| Formula | Case | Functional | Remark | Result |
|---|---|---|---|---|
| bare (100)-oriented copper surface | ordered monolayer of the alkyne C12H5F17 (R-C≡CH → RCC* + ½ H2, R = 1H,1H,2H,2H-perfluorodecyl), packing density 2.63 molecules/nm², 1 per supercell | BEEF-vdW on rev-vdW-DF2 geometries | this kind of calculation missed its lab check; such changes were mostly too negative | change in work function on coating 0.26 eV |
| clean rutile TiO2 (110) surface | ordered monolayer of the sulfonic acid C6H6O3S (R-SO3H → RSO3* + H*, R = phenyl, H* on a surface anion), packing density 2.61 molecules/nm², 1 per supercell | optB88-vdW on rev-vdW-DF2 geometries | this kind of calculation missed its lab check; sensitive to the slab's thickness; such changes were mostly too negative | change in work function on coating (the step in the vacuum level, with no band bending) -1.19 eV |
| bare GaN(10-10) | ordered monolayer of the phosphonic acid C4H11O3P (R-PO(OH)2 → RPO3H* + H*, R = butyl, H* on a surface anion), 4.06 molecules per nm², 2 per cell | BEEF-vdW on rev-vdW-DF2 geometries | this kind of calculation missed its lab check; such changes were mostly too negative; protons moved, so the layer isn't quite the equation's product | change in work function on coating (the step in the vacuum level, with no band bending) 0.60 eV |
| bare (-111)-oriented monoclinic ZrO2 surface | ordered monolayer of the thiol C6HF5S (R-SH → RS* + H*, R = pentafluorophenyl, H* on a surface anion), packing density 2.25 molecules/nm², 1 per supercell | optB88-vdW on rev-vdW-DF2 geometries | this kind of calculation missed its lab check; such changes were mostly too negative | change in work function on coating (the step in the vacuum level, with no band bending) 0.26 eV |
| bare (10-10) surface of AlN | ordered monolayer of the amine C8H19N (R-NH2 → RNH2*, R = octyl), packing density 3.24 molecules/nm², 1 per supercell | rev-vdW-DF2 | this kind of calculation missed its lab check; such changes were mostly too negative; protons moved, so the layer isn't quite the equation's product | change in work function on coating (the step in the vacuum level, with no band bending) -0.36 eV |
| bare (110)-oriented tantalum surface | ordered monolayer of the carboxylic acid C12H24O3 (R-COOH → RCOO* + ½ H2, R = 11-hydroxyundecyl), packing density 5.21 molecules/nm², 2 per supercell | r2SCAN+rVV10 on rev-vdW-DF2 geometries | this kind of calculation missed its lab check; such changes were mostly too negative; a carboxylate has bent over, and binds through its carbon too | change in work function on coating -0.92 eV |
| bare (111)-oriented aluminum surface | ordered monolayer of the phosphonic acid C2H7O3P (R-PO(OH)2 → RPO3H* + ½ H2, R = ethyl), packing density 4.15 molecules/nm², 2 per supercell | optB88-vdW on rev-vdW-DF2 geometries | this kind of calculation missed its lab check; such changes were mostly too negative; noisy by about 0.05 eV; a thicker slab binds a little more weakly | change in work function on coating -1.82 eV |
| bare Au(111) | ordered monolayer of the carboxylic acid C12H24O2 (R-COOH → RCOO* + ½ H2, R = undecyl), 4.58 molecules per nm², 1 per cell | rev-vdW-DF2 | this kind of calculation missed its lab check; such changes were mostly too negative; without the herringbone reconstruction | change in work function on coating -0.82 eV |
| bare La2O3(0001) in its hexagonal polymorph | ordered monolayer of the thiol C6H6S (R-SH → RS* + H*, R = phenyl, H* on a surface anion), packing density 2.99 molecules/nm², 2 per supercell | optB88-vdW on rev-vdW-DF2 geometries | this kind of calculation missed its lab check; such changes were mostly too negative; includes a rearrangement of the surface | change in work function on coating (the step in the vacuum level, with no band bending) 0.24 eV |
| bare (0001)-oriented rhenium surface | ordered monolayer of the carboxylic acid C9H18O2 (R-COOH → RCOO* + ½ H2, R = octyl), packing density 4.36 molecules/nm², 2 per supercell | optB88-vdW on rev-vdW-DF2 geometries | this kind of calculation missed its lab check; such changes were mostly too negative; noisy by about 0.05 eV | change in work function on coating -1.75 eV |
| bare W2N(001) crystallizing in the tetragonal β-Mo2N type | ordered monolayer of the amine C6H7N (R-NH2 → RNH2*, R = phenyl), packing density 3.64 molecules/nm², 2 per supercell | BEEF-vdW on rev-vdW-DF2 geometries | this kind of calculation missed its lab check; such changes were mostly too negative; a ring has leant over, and binds through its carbons | change in work function on coating -1.86 eV |
| bare (110) surface of RuAl | ordered monolayer of the carboxylic acid C13H26O2 (R-COOH → RCOO* + ½ H2, R = dodecyl), packing density 5.32 molecules/nm², 2 per supercell | r2SCAN+rVV10 on rev-vdW-DF2 geometries | this kind of calculation missed its lab check; r2SCAN+rVV10's magnetism here may be an artefact; such changes were mostly too negative | change in work function on coating -1.44 eV |
| bare Mo(110) | ordered monolayer of the thiol C7H8S (R-SH → RS* + ½ H2, R = benzyl), 4.77 molecules per nm², 2 per cell | optB88-vdW on rev-vdW-DF2 geometries | this kind of calculation missed its lab check; such changes were mostly too negative; noisy by about 0.05 eV | change in work function on coating -1.60 eV |
| bare (111)-oriented iridium surface | ordered monolayer of the phosphonic acid C6H6F9O3P (R-PO(OH)2 → RPO3H* + ½ H2, R = 1H,1H,2H,2H-perfluorohexyl), packing density 3.14 molecules/nm², 2 per supercell | rev-vdW-DF2 | this kind of calculation missed its lab check; such changes were mostly too negative | change in work function on coating -0.35 eV |
| hydroxylated wurtzite ZnO(0001), with 5.6 bridging OH per nm² | ordered monolayer of the aminosilane C12H29NSi (O-H* + R-SiMe2(NMe2) → O-SiMe2R* + HNMe2, R = octyl), packing density 2.22 molecules/nm², 2 per supercell | BEEF-vdW on rev-vdW-DF2 geometries | this kind of calculation missed its lab check; the polar slab has an unscreened field; such changes were mostly too negative | change in work function on coating (the step in the vacuum level, with no band bending) 0.68 eV |
| bare (111)-oriented silver surface | ordered monolayer of the carboxylic acid C8H8O2 (R-COOH → RCOO* + ½ H2, R = benzyl), packing density 3.47 molecules/nm², 1 per supercell | r2SCAN+rVV10 on rev-vdW-DF2 geometries | this kind of calculation missed its lab check; such changes were mostly too negative | change in work function on coating -0.21 eV |
| bare (111)-oriented platinum surface | ordered monolayer of the alkyne C14H26 (R-C≡CH → RCC* + ½ H2, R = dodecyl), packing density 3.75 molecules/nm², 1 per supercell | rev-vdW-DF2 | this kind of calculation missed its lab check; such changes were mostly too negative | change in work function on coating -2.36 eV |
| bare (111)-oriented palladium surface | ordered monolayer of the thiol C8H18S (R-SH → RS* + ½ H2, R = octyl), packing density 5.09 molecules/nm², 1 per supercell | optB88-vdW on rev-vdW-DF2 geometries | this kind of calculation missed its lab check; r2SCAN+rVV10's magnetism here may be an artefact; such changes were mostly too negative; noisy by about 0.05 eV | change in work function on coating -1.94 eV |
| clean rutile SnO2 (110) surface | ordered monolayer of the thiol C7H8S (R-SH → RS* + H*, R = benzyl, H* on a surface anion), packing density 4.66 molecules/nm², 2 per supercell | rev-vdW-DF2 | this kind of calculation missed its lab check; sensitive to the slab's thickness; such changes were mostly too negative; may be far off, as the layer closes the slab's gap | change in work function on coating (the step in the vacuum level, with no band bending) -2.74 eV |
| bare (110) surface of RuO2 | ordered monolayer of the sulfonic acid C8H18O3S (R-SO3H → RSO3* + H*, R = octyl, H* on a surface anion), packing density 5.1 molecules/nm², 2 per supercell | optB88-vdW on rev-vdW-DF2 geometries | this kind of calculation missed its lab check; r2SCAN+rVV10's magnetism here may be an artefact; such changes were mostly too negative; noisy by about 0.05 eV; not every molecule is bonded to the surface; protons moved, so the layer isn't quite the equation's product; without spin, though the layer may be magnetic | change in work function on coating -0.82 eV |
| uncoated θ-TaN(0001) whose outermost layer is Ta | ordered monolayer of the thiol C12H26S (R-SH → RS* + ½ H2, R = dodecyl), packing density 4.48 molecules/nm², 1 per supercell | BEEF-vdW on rev-vdW-DF2 geometries | this kind of calculation missed its lab check; such changes were mostly too negative | change in work function on coating -1.88 eV |
| bare (0001)-oriented cobalt surface | ordered monolayer of the sulfonic acid C6H6O3S (R-SO3H → RSO3* + ½ H2, R = phenyl), packing density 3.17 molecules/nm², 1 per supercell | r2SCAN+rVV10 on rev-vdW-DF2 geometries | this kind of calculation missed its lab check; such changes were mostly too negative | change in work function on coating -0.65 eV |
| bare (110) surface of NiAl | ordered monolayer of the thiol C6H6S (R-SH → RS* + ½ H2, R = phenyl), packing density 3.46 molecules/nm², 2 per supercell | optB88-vdW on rev-vdW-DF2 geometries | this kind of calculation missed its lab check; such changes were mostly too negative; noisy by about 0.05 eV | change in work function on coating -1.11 eV |
| bare β-Ga2O3(010) | ordered monolayer of the phosphonic acid C4H11O3P (R-PO(OH)2 → RPO3H* + H*, R = butyl, H* on a surface anion), 2.91 molecules per nm², 2 per cell | optB88-vdW on rev-vdW-DF2 geometries | this kind of calculation missed its lab check; such changes were mostly too negative; protons moved, so the layer isn't quite the equation's product; includes a rearrangement of the surface | change in work function on coating (the step in the vacuum level, with no band bending) -0.93 eV |
| bare TiN(100) | ordered monolayer of the sulfonic acid C6H6O3S (R-SO3H → RSO3* + ½ H2, R = phenyl), 3.74 molecules per nm², 1 per cell | BEEF-vdW on rev-vdW-DF2 geometries | this kind of calculation missed its lab check; such changes were mostly too negative | change in work function on coating 0.59 eV |